formula; symmetry; case; method; result
orthorhombic CrFe4Al6; Immm, No. 71; -; mBEEF; magnetic moment per atom 0.65 μ_B/atom
CoSBr; C2/m; sheet, 2 layers; DFT (LDA); electron affinity 5.19 eV